Computed values

Compound	Space group	Method	Remark	Energy of H2's fragments side by side by a learned potential, which relaxed the structures [eV]
TiAuAl(0001) slab	P63/mmc	PET-MAD, on structures that it relaxed and DFT didn't	on (0001), nearest to Al and Ti	0.09